With r2SCAN, we obtain for orthorhombic Al2GaSr6 in Immm, no. 71 a formation energy of -0.14 eV per atom.

With r2SCAN, we obtain for MgAgAs-type NiLuSb a formation energy of -0.96 eV per atom.